First-principles data

According to r²SCAN, SrCrO4 [I41/a] has a Pugh's ratio B/G of 2.39, a speed of sound (longitudinal) of 5.44 km s⁻¹, a transverse acoustic velocity of 2.82 km s⁻¹, an average acoustic velocity of 3.16 km s⁻¹, a characteristic Debye temperature Θ of 392 K and a minimum lattice thermal conductivity of 1.1 W/(m K).
At the r²SCAN level, Ni4La3Ca3 [#38] shows an unscreened plasma frequency of 2.07 eV, an rms electron group velocity at EF of 2.39 ×10⁵ m/s, an interconnect figure of merit ρλ of 29.8 ×10⁻¹⁶ Ω m², a plasma frequency along the direction where it is lowest of 1.85 eV, a maximum Drude plasma frequency of 2.23 eV and a product of resistivity and electron mean free path along the most favourable axis of 25.8 ×10⁻¹⁶ Ω m².
According to r²SCAN, CuBe [Pm-3m] has a mean ε2 over 800–2500 nm (interband only, no Drude term) of 3.7.
According to r²SCAN, Mo5W2 [#12] has an unscreened plasma frequency of 7.45 eV, an rms electron group velocity at EF of 8.23 ×10⁵ m/s, an interconnect figure of merit ρλ of 7.79 ×10⁻¹⁶ Ω m², a plasma frequency along the direction where it is lowest of 7.29 eV, a maximum Drude plasma frequency of 7.55 eV and a product of resistivity and electron mean free path along the most favourable axis of 7.62 ×10⁻¹⁶ Ω m².